First-principles data

an adlayer of CH3C on Al/Cu-terminated η2-CuAl(001) (axes b < c < a), 1.23 nm² cell
functional: rev-vdW-DF2
remark: not checked against measurements; the surface itself rearranges; at best metastable in rev-vdW-DF2
mean formation energy per adsorbate at 9.7 per nm², against CH₄(g) and H₂(g): 2.85 eV

adlayer of CH on the Al-terminated (101̄1) surface of Ni₂Al₃, supercell area of 1.21 nm²
functional: r2SCAN+rVV10//rev-vdW-DF2
remark: not checked against measurements; lies above a mixture of thinner and denser layers in rev-vdW-DF2
mean formation energy per adsorbate at 9.1 per nm², against CH₄(g) and H₂(g): 1.14 eV